First-principles data

RbBiF4 (R-3m, no. 166) by DFT (LDA) -> calculated smallest direct gap 4.598 eV
Mn3InC (Pm-3m, no. 221) by DFT-PBEsol -> density of states within about 0.2 eV of the Fermi level 0.875 states/eV per atom, spin polarisation near the Fermi level -35.79 %, shear modulus (Hill average) 120.5 GPa, Young's modulus (Hill average) 303.8 GPa, elastic constant C11 404.5 GPa, elastic constant C12 115.5 GPa